Simulation summary

Within r²SCAN, the (100) surface of TaTi2Si3 (P2/m) (5.6 Å film) is found to have an electronic density of states near the Fermi level (within about 0.2 eV) of 0.764 states/eV per atom.
The (100) surface plane of Cu2Ag2Co3 (I4mm, no. 107) (5.3 Å thick layer) was studied in BLYP, where its electronic density of states near the Fermi level (within about 0.2 eV) equals 0.904 states/eV per atom, its spin polarization near EF equals -65.16 % and its max. atomic spin moment ms equals 1.881 Bohr magnetons.
Within SG4, the (100) surface plane of WVAsP (Pmn21, no. 31) (9.8 Å thick layer) is found to have an electronic density of states near the Fermi level (within about 0.2 eV) of 0.652 states/eV per atom.
The (100) surface plane of BiSn3In (P21/m, no. 11) (7.7 Å thick layer) was studied in GGA-PBEsol (remark: doubtful), where its electronic density of states near the Fermi level (within about 0.2 eV) equals 0.501 states/eV per atom.